Computed values

Crystal & Space group & Case & Method & Result \\
\hline
ordered Ge$_{0.25}$Si$_{0.75}$ & R-3, no. 148 & -0.5% (0001) biaxial strain & r²SCAN & mean atomic volume 18.8 A^3/atom \\
Nb$_{2}$WZn & P4/mmm, no. 123 & - & r2SCAN+rVV10 & electronic density of states near the Fermi level (within about 0.2 eV) 0.381 states/eV per atom; average Fermi velocity 4.118 10⁵ m/s \\
ordered Mg$_{0.5}$Zn$_{0.5}$KF$_{3}$ & Fm-3m, no. 225 & - & r2SCAN+D4 & mean atomic volume 12.8 A^3/atom \\
cupric sulfide & P6$_{3}$mc, no. 186 & -1.2% (0001) biaxial strain & OFR2 & electronic density of states near the Fermi level (within about 0.4 eV) 0.778 states/eV per atom \\
yttrium indate & Pna2$_{1}$, no. 33 & - & PBEsol & bulk modulus B 149 GPa \\
K$_{2}$ScO$_{6}$Cl & Fm-3m, no. 225 & - & PBEsol & Debye temperature (elastic) 721.4 K \\
WV$_{2}$N & C2/m, no. 12 & - & LDA & electronic density of states near the Fermi level (within about 0.2 eV) 0.745 states/eV per atom; average Fermi velocity 3.586 10⁵ m/s \\
ordered Hf$_{0.25}$Ti$_{0.5}$Zr$_{0.25}$N & P3m1, no. 156 & lattice parameters set to HfTi$_{2}$MoN$_{4}$ values & mBEEF & electronic density of states near the Fermi level (within about 0.2 eV) 0.330 states/eV per atom \\